First-principles data

[PBEsol] RuTiK2C6 (space group Fm-3m, No. 225): volume = 13.5 Å³/atom